Calculated properties

At the transition-state theory on optB88-vdW//r²SCAN+rVV10 (no better than guessing on published processes) level, the initial uptake of tricarbonyl(trimethylenemethane)ruthenium after the inhibitor benzenethiol (100 Pa; a layer with a one-molecule gap in each cell wherever it stays) on bare TiN(100) substrate compared with an amorphous Si3N4 substrate exposing 4.3 NH2 and 4.3 NH sites per nm² (precursor at 10 Pa) (remark: r2SCAN+rVV10 missed its lab check on sticking probabilities; first steps on ideal surfaces, not a film's selectivity; one patch of a glass that a learned potential made; the limits are for a further step that takes 1 s or no time; the slab has a lower form; this approach missed its lab check on selectivity; uptake on TiN(100) is rough) shows a lower limit of log10 of the uptake rate on TiN(100) over that on Si3N4 (150 °C) of -3.0, a lower limit of log10 of the uptake rate on TiN(100) over that on Si3N4 (250 °C) of -2.9, a lower limit of log10 of the uptake rate on TiN(100) over that on Si3N4 (350 °C) of 0.8, a upper limit of log10 of the uptake rate on TiN(100) over that on Si3N4 (150 °C) of 1.9, a upper limit of log10 of the uptake rate on TiN(100) over that on Si3N4 (250 °C) of 2.4 and a upper limit of log10 of the uptake rate on TiN(100) over that on Si3N4 (350 °C) of 6.6.